DFT results

monoclinic RbBe<sub>2</sub>F<sub>5</sub> in C2, no. 5 | r2SCAN | lattice constant a: 8.184 Å | lattice constant b: 4.475 Å | density: 2.934 g/cm³ | mean distance to the nearest neighbour: 1.684 Å | β of the conventional cell: 94.75 ° | shortest distance from Be to its first shell of neighbours: 1.489 Å